Calculated properties

N on Te's site in SnTe in Pnma was studied in hybrid DFT (HSE06), where its (0/-) charge transition level above the VBM equals 0.00 eV and its (0/-) charge transition level below the CBM equals 0.47 eV.
Within DD-RSH-CAM, a N vacancy in w-boron nitride (remark: further charges may be stable) is found to have a (3+/2+) charge transition level above the VBM of 0.88 eV, a (3+/2+) charge transition level below the CBM of 6.49 eV, a (2+/+) charge transition level above the VBM of 1.03 eV, a (2+/+) charge transition level below the CBM of 6.35 eV, a (+/3-) charge transition level above the VBM of 4.77 eV and a (+/3-) charge transition level below the CBM of 2.60 eV.
Within r²SCAN with HSE06 band edges, interstitial Si in La2Si2O7 in P1 (remark: further charges may be stable) is found to have a (4+/2+) charge transition level above the VBM of 3.46 eV, a (4+/2+) charge transition level below the CBM of 2.70 eV, a (2+/+) charge transition level above the VBM of 4.55 eV, a (2+/+) charge transition level below the CBM of 1.61 eV, a (+/0) charge transition level above the VBM of 4.67 eV and a (+/0) charge transition level below the CBM of 1.49 eV.
O on P's site in InSiP3 in Pnma (site 4c at 0.13 0.25 0.1) was studied in r²SCAN with HSE06 band edges, where its (+/0) charge transition level above the VBM equals 0.49 eV and its (+/0) charge transition level below the CBM equals 0.01 eV.
Within r²SCAN+rVV10 with HSE06 band edges, a S self-interstitial in MgHg₃S₄ in P4̄3m (remark: further charges may be stable) is found to have a (4+/2+) charge transition level above the VBM of 0.20 eV, a (4+/2+) charge transition level below the CBM of 1.17 eV, a (2+/0) charge transition level above the VBM of 0.70 eV and a (2+/0) charge transition level below the CBM of 0.67 eV.
Within r²SCAN+rVV10 with HSE06 band edges, a Li antisite on the Sc site in Cs₂LiScCl₆ in R3̄m (3a (0, 0, 0)) (remark: further charges may be stable) is found to have a (-/2-) charge transition level above the VBM of 2.36 eV and a (-/2-) charge transition level below the CBM of 3.06 eV.
Within PBE0, Sc on Mg's site next to a vacancy of O in MgO in Fm-3m (remark: at or just beyond a band edge in HSE06) is found to have a (0/-) charge transition level above the VBM of 6.94 eV and a (0/-) charge transition level below the CBM of 0.34 eV.
Within DD-RSH-CAM, a F-for-O substitution in β-plumbous oxide (remark: further charges may be stable) is found to have a (+/-) charge transition level above the VBM of 3.36 eV and a (+/-) charge transition level below the CBM of 0.02 eV.
Within hybrid DFT (HSE06), an interstitial H atom in PtSi₃As₂ in P1 is found to have a (+/0) charge transition level above the VBM of 0.76 eV and a (+/0) charge transition level below the CBM of 0.00 eV.
An As antisite on the Al site in K₃AlAs₂ in P1̄ (site multiplicity 2, Wyckoff letter i, coordinates 0.43, 0.28, 0.08) was studied in r²SCAN+rVV10 with HSE06 band edges (remark: further charges may be stable), where its (0/2-) charge transition level above the VBM equals 1.09 eV and its (0/2-) charge transition level below the CBM equals 0.07 eV.
Within hybrid DFT (HSE06), the complex formed by a C self-interstitial and a P-for-C substitution in 4H-carborundum in P6₃mc (remark: P_C–C_i(+3) has rearranged away from the named sites) is found to have a (3+/2+) charge transition level above the VBM of 0.52 eV and a (3+/2+) charge transition level below the CBM of 2.62 eV.
The complex formed by a Cd-for-Ga substitution and a Be-for-Ga substitution in gallium mononitride was studied in DFT (r2SCAN), where its (-/2-) charge transition level above the VBM equals 0.80 eV.
Within r²SCAN+rVV10 with HSE06 band edges, Mg on La's site in BaLaAuTeSe2 in Cmcm is found to have a (0/-) charge transition level above the VBM of 0.03 eV and a (0/-) charge transition level below the CBM of 1.74 eV.
Within hybrid DFT (HSE06), a Hg self-interstitial in MgHg₃Se₄ in P4̄3m (remark: further charges may be stable) is found to have a (2+/+) charge transition level above the VBM of 0.75 eV, a (2+/+) charge transition level below the CBM of 0.01 eV, a (+/0) charge transition level above the VBM of 0.77 eV and a (+/0) charge transition level below the CBM of 0.00 eV.
A Ga-for-Sn substitution in Ba₃Sn₂ in P4₃2₁2 was studied in hybrid DFT (HSE06), where its (+/0) charge transition level above the VBM equals 0.23 eV, its (+/0) charge transition level below the CBM equals 0.52 eV, its (0/-) charge transition level above the VBM equals 0.38 eV and its (0/-) charge transition level below the CBM equals 0.37 eV.
Mg on Sn's site in Cu2MgSnSe4 in I-4 was studied in r²SCAN with HSE06 band edges (remark: further charges may be stable), where its (-/2-) charge transition level above the VBM equals 0.30 eV and its (-/2-) charge transition level below the CBM equals 0.67 eV.
A Mg-for-La substitution in La₃CuO₂S₃ in Pnma (4c (0.29, 0.25, 0.39)) was studied in r²SCAN with HSE06 band edges (remark: further charges may be stable), where its (0/-) charge transition level above the VBM equals 0.12 eV and its (0/-) charge transition level below the CBM equals 1.71 eV.
Within r²SCAN with HSE06 band edges, interstitial Y in monoclinic Y2O3 in C2/m is found to have a (3+/2+) charge transition level above the VBM of 4.51 eV, a (3+/2+) charge transition level below the CBM of 1.09 eV, a (2+/+) charge transition level above the VBM of 4.88 eV and a (2+/+) charge transition level below the CBM of 0.73 eV.
Within DD-RSH-CAM, O vacancy in AgHfO(AsO4) in C2/c (site 4e at 0 0.07 0.25) (remark: further charges may be stable; The perfect crystal gains by a distortion that a defect or a carrier set off in another calculation, so it is probably unstable at 0 K, and these numbers are for the undistorted form) is found to have a (2+/+) charge transition level above the VBM of 3.94 eV, a (2+/+) charge transition level below the CBM of 1.43 eV, a (+/0) charge transition level above the VBM of 4.05 eV and a (+/0) charge transition level below the CBM of 1.33 eV.
An Er-for-Ca substitution in CaAcAgTe₃ in P2₁/m was studied in r²SCAN+rVV10 with HSE06 band edges (remark: 4f levels left out), where its (+/0) charge transition level above the VBM equals 1.45 eV and its (+/0) charge transition level below the CBM equals 0.03 eV.
Sn on Ge's site in SnGeS3 in P21/c was studied in r²SCAN+rVV10 with HSE06 band edges (remark: further charges may be stable), where its (+/0) charge transition level above the VBM equals 0.03 eV and its (+/0) charge transition level below the CBM equals 2.13 eV.
Within DD-RSH-CAM, a Ge antisite on the Mg site in magnesium orthogermanate in Imma (4c (0.25, 0.25, 0.25)) (remark: further charges may be stable) is found to have a (2+/0) charge transition level above the VBM of 6.10 eV and a (2+/0) charge transition level below the CBM of 0.81 eV.
Within hybrid DFT (HSE06), a Fe-for-Ga substitution in luzonite-type InGa₃N₄ is found to have a (+/0) charge transition level above the VBM of 0.06 eV and a (+/0) charge transition level below the CBM of 2.08 eV.
Within hybrid DFT (HSE06), Ta vacancy in LiTaO2 in P63/mmc is found to have a (+/0) charge transition level above the VBM of 0.43 eV, a (+/0) charge transition level below the CBM of 2.26 eV, a (0/-) charge transition level above the VBM of 0.80 eV, a (0/-) charge transition level below the CBM of 1.89 eV, a (-/2-) charge transition level above the VBM of 1.17 eV and a (-/2-) charge transition level below the CBM of 1.53 eV.